DFT results

- Si(111):H, one H on each top Si atom, after substituting F for 2.6 H per nm², removal of one surface atom as SiF2(g), simulation cell with a 1.15 nm² cross-section parallel to the surface: HSE06//r²SCAN+rVV10 (remark: not checked against measurements; an upper bound) minimum removal energy over the sites sampled, any ligands coming from the surface 5.80 eV
- S/Cu(111) with 6.1 S atoms nm⁻² adsorbed on the originally clean surface, removal of one surface atom as Cu(g), simulation cell with a 0.66 nm² cross-section parallel to the surface: RPBE//r²SCAN+rVV10 (remark: not checked against measurements; an upper bound) minimum removal energy over the sites sampled, any ligands coming from the surface 3.44 eV
- Si0.5Ge0.5(100)-(2×1), one H on each dimer atom, with 3.3 H nm⁻² subsequently substituted by I, removal of one surface atom as GeI(g), simulation cell with a 1.23 nm² cross-section parallel to the surface: HSE06//r²SCAN+rVV10 (remark: not checked against measurements; an upper bound; one random arrangement of the alloy) minimum removal energy over the sites sampled, any ligands coming from the surface 5.05 eV